Simulation summary

When InCuAl2O4 in P-6m2 is calculated with MACE-MPA-0 (machine-learned potential), the bulk modulus is 144 GPa.